First-principles data

Pt6CuIn [P4/mmm], neutral Pt vacancy (next to 4 Cu and 8 Pt), 32-atom cell
functional: r2SCAN
remark: doubtful: the average over energy may be far from the value at the Fermi level itself, and can even change the other way
density of states within about 0.4 eV of the Fermi energy: 0.785 states/eV per atom

Ba2Ag3GaSn4 [P-4m2], Cd at the Ag position (Cd_Ag) (4-fold site), sublattice concentration 1/12
functional: SG4
density of states within about 0.4 eV of the Fermi energy: 0.391 states/eV per atom

Ti2Ir2Au [P4/mbm], Co at the Ir position (Co_Ir), sublattice concentration 1/12
functional: HSE06
density of states within about 0.4 eV of the Fermi energy: 0.425 states/eV per atom

TiRhCu4 [F-43m], Sc at the Ti position (Sc_Ti), sublattice concentration 1/4
functional: AM05
density of states within about 0.4 eV of the Fermi energy: 0.656 states/eV per atom

TiNiCu4Al2 [Pmmm], Ge substituting for Al (next to 2 Al, 8 Cu and 2 Ti), under +1% of biaxial strain in the (010) plane ({100} on the underlying tetragonal axes), 25% Ge
functional: LDA+SOC
density of states within about 0.4 eV of the Fermi energy: 0.573 states/eV per atom

MgIn5Se8 [I-4m2]
functional: HSE06
density of states within about 0.4 eV of the Fermi energy: 0.195 states/eV per atom

Y3Al4Ge2 [P31m]
functional: r2SCAN
density of states within about 0.4 eV of the Fermi energy: 0.387 states/eV per atom

MoRu4Ni3 [Pmm2], Co at the Ru position (Co_Ru) (next to 4 Mo, 4 Ni and 4 Ru), sublattice concentration 1/16
functional: LDA
density of states within about 0.4 eV of the Fermi energy: 1.210 states/eV per atom

Ca2AgAl7 [P4mm]
functional: PBEsol
density of states within about 0.4 eV of the Fermi energy: 0.262 states/eV per atom

CuFe2S3 [Pnma], Cl substituting for S (next to 2 Cu and 2 Fe), 1 in 12
functional: PBEsol
remark: doubtful: the run may have ended in a false, metastable or unconverged electronic or spin state
density of states within about 0.4 eV of the Fermi energy: 0.630 states/eV per atom

Ti2Mo5 [R-3m], vanadium at the Mo position (site 2 of 3), sublattice concentration 1/20
functional: r2SCAN
density of states within about 0.4 eV of the Fermi energy: 0.823 states/eV per atom

Hf3Ge2 [P4/mbm], W substituting for Hf (6-fold site), 1 in 18
functional: r2SCAN+SOC
density of states within about 0.4 eV of the Fermi energy: 0.558 states/eV per atom

Zr3Pd3Zn2Al [Amm2], neutral Zn vacancy, 27-atom cell
functional: PBEsol
remark: doubtful: it relaxed to a cell whose proportions differ from the given one's by over 8%
density of states within about 0.4 eV of the Fermi energy: 0.701 states/eV per atom

Cu2AgSn3Sb3 [R3]
functional: HSE06
density of states within about 0.4 eV of the Fermi energy: 0.374 states/eV per atom

Pd3As [P1], neutral As-on-Pd antisite (14-fold site), 32-atom cell
functional: HSE06
density of states within about 0.4 eV of the Fermi energy: 0.300 states/eV per atom

RuPtAl2 [P4/mmm], neutral Pt antisite on the Al site (Pt_Al), supercell of 32 atoms
functional: r2SCAN
density of states within about 0.4 eV of the Fermi energy: 0.224 states/eV per atom